Computed values

Compound & Space group & Theory & Result \\
\hline
Ba3P2Pd9Sb & P-3m1 & DFT-r2SCAN & field gradient Vzz (Sb) -10.4 ×10²¹ V/m²; field gradient's asymmetry (Sb) 0.00; quadrupole coupling size (Sb) 137 MHz; highest NQR line (Sb) 41.0 MHz; field gradient Vzz (P) 2.58 ×10²¹ V/m²; field gradient's asymmetry (P) 0.00 \\
Ba4PtAu2 & C2/m & DFT-r2SCAN & states at the Fermi level per eV per atom of its element (Ba 5d) 0.50; states at the Fermi level per eV per atom of its element (Pt 5d) 0.050; states at the Fermi level per eV per atom of its element (Au 5d) 0.020 \\